Calculated properties

Co$_9$Ir$_2$Ni (P$\bar{6}$2m, #189) by DFT-PBEsol → density of states within about 0.4 eV of the Fermi energy 1.100 states/eV per atom, spin polarisation near the Fermi level -22.02 %, shear modulus (VRH average) 126.7 GPa, aggregate Young's modulus Y (VRH) 325.7 GPa, highest phonon frequency at q = 0 for the cell used in the calculation 304.3 cm⁻¹, maximum atom-resolved spin moment 1.680 μB
TaAl2F8 (C2/m) by r²SCAN+rVV10 (remark: doubtful: a missing or small moment may come from starting with too little spin, or none) → density of states within about 0.4 eV of the Fermi energy 0.437 states/eV per atom